Simulation summary

[r²SCAN on r²SCAN+rVV10 geometries] uncovered (111) face of platinum, adsorbed atomic N, θ = 0.94 nm⁻²: work function with the adsorbate present = 5.80 eV